Calculated properties

Ba3Ta4O12 (space group Im-3m) by r2SCAN meta-GGA => field gradient Vzz (Ba) 0.54 ×10²¹ V/m², field gradient's asymmetry (Ba) 0.00, quadrupole coupling size (Ba) 3.11 MHz, highest NQR line (Ba) 1.55 MHz, field gradient Vzz (Ta) 7.01 ×10²¹ V/m², field gradient's asymmetry (Ta) 0.00
tetragonal Cu5Ga2Zn (space group P4/mmm) by r2SCAN meta-GGA => field gradient Vzz (Zn) -0.20 ×10²¹ V/m², field gradient's asymmetry (Zn) 0.00, quadrupole coupling size (Zn) 0.605 MHz, highest NQR line (Zn) 0.181 MHz
orthorhombic Ba2InZn3 (space group Fmmm) by r2SCAN meta-GGA => field gradient Vzz (In) 4.34 ×10²¹ V/m², field gradient's asymmetry (In) 0.44, quadrupole coupling size (In) 81.0 MHz, highest NQR line (In) 13.3 MHz
rhombohedral Fe2Ni7Y3 (space group R-3m) by r2SCAN meta-GGA => field gradient Vzz (Fe) -5.01 ×10²¹ V/m², field gradient's asymmetry (Fe) 0.00